Simulation summary

[HSE06] ErAgS2 (I41md), electrons: maximum power factor divided by relaxation time at 300 K with a Seebeck coefficient magnitude of at least 100 μV/K = 2.1 ×10¹⁰ W/(m K² s), maximum power factor divided by relaxation time at 600 K with a Seebeck coefficient magnitude of at least 100 μV/K = 5.9 ×10¹⁰ W/(m K² s)